Simulation summary

Ag7Cu2 (001) surface (space group P-1), d_slab = 12.0 Å / LDA / density of states within about 0.2 eV of the Fermi level: 0.245 states/eV per atom
Cr4Te8V (space group P-3m1), Se incorporated on the Te sublattice (3-fold site), 1/16 substitution / r2SCAN / substitution energy: -0.48 eV
Ga2La2Zn3 (space group C2/m) / HSE12 / density of states within about 0.4 eV of the Fermi level: 0.419 states/eV per atom
CaSb2Zn2 (010) surface (space group Amm2), d_slab = 12.9 Å / optPBE-vdW (remark: doubtful: it includes the strain energy of another functional's geometry) / surface energy: 0.56 J/m2
Ni3CuAl6 (space group P3m1), Zn substituting for Cu, 1 in 4 / r²SCAN+SOC / density of states within about 0.4 eV of the Fermi level: 0.208 states/eV per atom
YScSb (space group P4/nmm), (100) surface, 10.7 Å film / r2SCAN / work function: 3.55 eV
La4RuSn (space group C2/c) / HSE06 (remark: doubtful: the cell's symmetry or starting geometry may have kept it from a lower structure) / density of states within about 0.4 eV of the Fermi level: 0.763 states/eV per atom
V3Ru4Ni (space group I4/mmm) / BEEF-vdW / density of states within about 0.2 eV of the Fermi level: 1.023 states/eV per atom
Co3Ga4Mn (space group P4/mmm), Ir incorporated on the Co sublattice (8-fold site), 1/12 substitution / PET-OMat-S (machine-learned potential) / substitution energy: -0.09 eV
AgAl2Ti (100) surface (space group I-4m2), d_slab = 9.7 Å / PBEsol / surface energy: 1.78 J/m2
CaIr2GaSi (space group P4/nmm), (100) surface, 4.1 Å film / LDA (remark: doubtful) / density of states within about 0.2 eV of the Fermi level: 0.497 states/eV per atom
Au2Mg3Y2 (space group Cmmm) / PET-OMat-S (machine-learned potential) / bulk modulus: 51 GPa
AgNa2P (space group Cmcm), Ca incorporated on the Na sublattice, 1/16 substitution / r2SCAN / substitution energy: -0.44 eV
PbSn2Te3 (space group Immm), neutral Te monovacancy (site 1 of 2), 30-atom supercell / AM05 / computed gap between filled and empty levels: 0.000 eV
SnTe4Y4 (010) surface (space group C2/m), d_slab = 4.3 Å / r2SCAN / ionization energy: 4.62 eV
Al8Fe4Zr (space group I4/mmm), neutral Fe antisite on the Al site (12-fold site), 26-atom supercell / HISS / density of states within about 0.4 eV of the Fermi level: 0.276 states/eV per atom / spin polarisation near the Fermi level: -16.17 % / net spin moment of the cell: 20.28 μB / largest spin moment on one atom: 2.995 μB
antiperovskite Ba3OSn / AM05 / longitudinal speed of sound in a polycrystal: 3.728 km/s / transverse speed of sound in a polycrystal: 2.230 km/s / elastic Debye temperature: 231.2 K
B2BaGeO6 (space group R-3), P incorporated on the O sublattice, 1/24 substitution / PBEsol / substitution energy: 6.75 eV
O6Sc3Y (space group Pmn21) / PBEsol / shear modulus (Hill average): 63.37 GPa / Young's modulus (Hill average): 166.5 GPa / energy of mixing from Sc2O3 and Y2O3 in the Pnma structure: 54.41 meV/atom / Poisson's ratio (Hill average): 0.314 / longitudinal speed of sound in a polycrystal: 6.897 km/s / transverse speed of sound in a polycrystal: 3.594 km/s
CsLi4O8Rb3Si2 (space group P1) / r2SCAN (remark: doubtful) / hole mass (harmonic mean over directions): 4.019 m_e
SrMgPd2 (space group R-3m) / r2SCAN / lattice constant a: 4.533 Å / lattice constant c: 15.66 Å / density: 5.805 g/cm³ / mean distance to the nearest neighbour: 2.785 Å / shortest distance between two atoms: 2.669 Å
Al2CuPt3 (space group P4/mmm) / LDA / density of states within about 0.2 eV of the Fermi level: 0.323 states/eV per atom
ScAgCuAl (space group F-43m), Cd substituting for Al, 1 in 8 / r2SCAN / substitution energy: 0.61 eV
AgCs4I3 (space group Cmmm), Se incorporated on the I sublattice (site 2 of 2), 1/12 substitution / PBEsol / net spin moment of the cell: 1 μB / largest spin moment on one atom: 0.358 μB
wolframite-type ScNbO4 (space group P2/c), Pb substituting for Nb, 1 in 4 / PBEsol / net spin moment of the cell: 1 μB / largest spin moment on one atom: 0.120 μB
Al6As6GaSb (space group R3m), neutral Ga antisite on the As site (site 6 of 6), 42-atom supercell / PBEsol (remark: doubtful: the moment doesn't fit the electron count, so bands are partly filled on this k-mesh) / net spin moment of the cell: 1.111 μB / largest spin moment on one atom: 0.166 μB
C3Nb5W (space group P3m1), Ta incorporated on the W sublattice, 1/4 substitution / rVV10 (remark: doubtful: it includes the strain energy of another functional's geometry) / substitution energy: -0.85 eV
AsHfPZr (space group R3m) / r²SCAN+rVV10 / density of states within about 0.2 eV of the Fermi level: 0.137 states/eV per atom
Ru9Sb8Zn7 (space group Fm-3m), Ge incorporated on the Sb sublattice (4-fold site), 1/8 substitution / PBEsol / density of states within about 0.4 eV of the Fermi level: 0.701 states/eV per atom
MgP2Pd5Sr (space group P4/mmm), Se incorporated on the P sublattice, 1/8 substitution / r2SCAN / lattice constant a: 4.187 Å / lattice constant c: 8.568 Å / mean distance from the doped site to its 5 nearest neighbours: 2.624 Å / change in volume per atom: 2.259 %
Ga2Mg (110) surface (space group I4/mmm), d_slab = 10.7 Å / PBEsol+D3(BJ) / work function: 3.84 eV
LuPdSn (space group P31m) / r2SCAN / density of states within about 0.4 eV of the Fermi level: 0.377 states/eV per atom